Computed values

LDA predicts that polar orthorhombic Hf0.5Zr0.5O2 (space group Pca2_1) with 6.25% of the cations replaced by La and 6.25% by Ta ((001)-oriented film at +2% biaxial strain, single Hf14Zr14La2Ta2O64 special quasirandom structure) (remark: not checked against measurements) has a lattice constant a of 5.320 Å, a lattice constant b of 5.135 Å and a lattice constant c of 4.982 Å. LDA predicts that layered hexagonal Al0.67Sc0.33N alloyed with Ca and Si (8.33% and 8.33% of the cation sublattice, respectively), flat layers imposed (no applied stress, one SQS realization with cell contents Al24Sc16Si4Ca4N48) (remark: not checked against measurements) has a lattice constant a of 3.476 Å and a lattice constant c of 4.245 Å. r2SCAN+rVV10 predicts that Be/Si co-doped rocksalt AlN with 8.33% Be and 8.33% Si on the cation sites (no applied stress, one SQS realization with cell contents Al40Be4Si4N48) (remark: not checked against measurements) has a lattice constant a of 4.007 Å. r2SCAN+rVV10 gives layered hexagonal GaN alloyed with Mg and Mo (12.5% and 4.17% of the cation sublattice, respectively), flat layers imposed (no applied stress, one SQS realization with cell contents Ga40Mg6Mo2N48) (remark: not checked against measurements) a lattice constant a of 3.341 Å and a lattice constant c of 4.645 Å. r2SCAN gives polar orthorhombic (Pca21) HfO2 with Sc on 12.5% of the cation sites and compensating vacancies on 3.12% of the O sites ((001) film at 0% biaxial strain, one quasi-random Hf28Sc4O62 cell) (remark: not checked against measurements) a lattice constant a of 5.220 Å, a lattice constant b of 5.041 Å and a lattice constant c of 5.070 Å. r2SCAN+rVV10 gives polar orthorhombic (Pca21) HfO2 with Sr on 6.25% of the cation sites and W on 6.25% of the cation sites (stress-free, one quasi-random Hf28Sr2W2O64 cell) (remark: not checked against measurements) a lattice constant a of 5.249 Å, a lattice constant b of 5.051 Å and a lattice constant c of 5.076 Å. LDA gives Sr/Ge co-doped zinc-blende AlN (16.7% Sr and 16.7% Ge, as fractions of cation sites) (no applied stress, one SQS realization with cell contents Al32Sr8Ge8N48) (remark: not checked against measurements) a lattice constant a of 4.531 Å. PBEsol predicts that Sr/Ge co-doped zinc-blende AlN (4.17% Sr and 4.17% Ge, as fractions of cation sites) (no applied stress, one SQS realization with cell contents Al44Sr2Ge2N48) (remark: not checked against measurements) has a lattice constant a of 4.425 Å. r2SCAN gives Li/Hf co-doped zinc-blende AlN (2.08% Li and 4.17% Hf, as fractions of cation sites) (no applied stress, one SQS realization with cell contents Al45Hf2LiN48) (remark: not checked against measurements) a lattice constant a of 4.399 Å. PBEsol gives rock salt GaN with Be on 25% of the cation sites and Hf on 25% of the cation sites (stress-free, one quasi-random Ga24Be12Hf12N48 cell) (remark: not checked against measurements) a lattice constant a of 4.329 Å. PBEsol gives zinc blende AlN with Mg on 16.7% of the cation sites and Sn on 16.7% of the cation sites (stress-free, one quasi-random Al32Mg8Sn8N48 cell) (remark: not checked against measurements) a lattice constant a of 4.518 Å. r2SCAN+rVV10 gives layered hexagonal AlN alloyed with Zn and Zr (16.7% and 16.7% of the cation sublattice, respectively), flat layers imposed (epitaxial constraint: wurtzite-phase (0001), biaxial strain +1%, single quasirandom configuration, Al32Zn8Zr8N48) (remark: not checked against measurements) a lattice constant a of 3.253 Å and a lattice constant c of 4.581 Å.